Simulation summary

Task: estimate the r²SCAN+rVV10 result for Na3MgSbTe [R3m].
Answer: theoretical density 3.22 g cm⁻³, formation energy ΔE_cp relative to the most competing phases 56 meV atom⁻¹ and atomization energy per atom 2.57 eV per atom

Q: What does r²SCAN+U give for Co2Mn3O8 [P6_3mc]?
A: The largest site-resolved magnetic moment is 2.59 μB, the magnetization is 0.26 T and the FM stabilisation energy against the most favourable competing order is -36 meV per magnetic atom.